At the AM05 level, AlBP2 [P-4m2] (remark: doubtful: the cell and its end members may not have kept one structure) shows an energy of mixing from BP and AlP in the F-43m structure of 251.2 meV/atom. According to PBE+D3(BJ), AlB₃P₄ [#215] has an energy of mixing from BP and AlP in the F-43m structure of 249.8 meV/atom.